Simulation summary

a free-standing (111) film of 5 cation layers cut from polar orthorhombic (Pca21) HfO2, polar axis c, with 1 × (O replaced by 2 Cl) on each face per 45 Å² cell; PBEsol on r2SCAN+rVV10 geometries (remark: not checked against measurements; it may have no barrier to the lower form; only metastable); vacuum level at the polarization's positive face minus that at its negative face: -1.87 eV